[rev-vdW-DF2] Sn2FeNbO6 (Pmm2, No. 25), uniaxial strain ε = +0.8% along [010]: magnetization M = 0.50 Bohr magnetons per atom
[DFT (r2SCAN)] B2 FeRh (Pm-3m), -1.5% biaxial strain in the (001) plane: magnetization M = 2.19 Bohr magnetons per atom; vs observed: unstrained FeRh (CsCl-type, Pm-3m): saturation moment per atom 1.85 μB (polycrystal, 52.0 at.% Rh; high-temperature ferromagnetic phase, extrapolated to 0 K, magnetization)
[SCAN] PbVO3 (P4mm), +2.25% biaxial strain in the (001) plane: magnetization M = 0.00 Bohr magnetons per atom
[DFT-PBEsol] cubic Rb2MnF6, (111)-plane biaxial strain: -0.8%: magnetization M = 0.33 Bohr magnetons per atom
[DFT-PBE] Cs4HgNi3F12 (R-3m): magnetization M = 0.30 Bohr magnetons per atom
[WC] Fe2Ni (I4/mmm, No. 139), initial space group I4/mmm: magnetization M = 1.87 Bohr magnetons per atom
[DFT-PBE] rutile VO2 (P4_2/mnm, No. 136), antiferromagnetic order between adjacent (101) planes: magnetization M = 0.00 Bohr magnetons per atom
[WC] MgMn2O4 (Fddd): magnetization M = 0.00 Bohr magnetons per atom; vs observed: MgMn2O4 (phase not stated): saturation moment per atom 0.029 μB (4.2 K, approximate)
[DFT-PBEsol] MnCr2O4 (F-43m, No. 216), (001)-plane biaxial strain: +2%, cell clamped out of plane: magnetization M = 0.86 Bohr magnetons per atom; vs observed: unstrained MnCr2O4 (phase not stated): saturation moment per atom 0.171 μB (4.2 K, measured at 10 kOe)
[LAK] spinel MnFe2O4 (Fd-3m): magnetization M = 0.71 Bohr magnetons per atom; vs observed: saturation moment per atom 0.714 μB (extrapolated to 0 K)
[DFT (r2SCAN)] Gd3AlC (Pm-3m, No. 221), (001)-plane biaxial strain: +1%, cell clamped out of plane: magnetization M = 4.25 Bohr magnetons per atom
[LAK] Ru11Co (Pmm2): magnetization M = 0.15 Bohr magnetons per atom